Formula, Symmetry, System, Theory, Volume per atom [Å^3/atom]
MgIn2HfO6, P-3m1, -, PBEsol, 12.6
delafossite PdCoO2, -, -, MACE-MPA-0 (machine-learned potential), 11.0
SnGeSb4Te8, C2/m, -, rev-vdW-DF2, 31.9
PbBrI, P3m1, biaxially strained by +0.8% in the (0001) plane, LDA, 34.9